Computed values

Calculations on CsNiIrCl6 (P312) with DFT-PBEsol yield a cell volume per atom of 28 Å3/atom. With optB88-vdW, we obtain for kesterite Cu2ZnGeS4 (I-4) a cell volume per atom of 19 Å3/atom. With MACE-MPA-0 (machine-learned potential), we obtain for Cs2MnF2Br4 (I4/mmm) a cell volume per atom of 34 Å3/atom. Calculations on ordered In0.8Al0.2P0.6Sb0.4 (Imm2) with r²SCAN50 yield a cell volume per atom of 27 Å3/atom.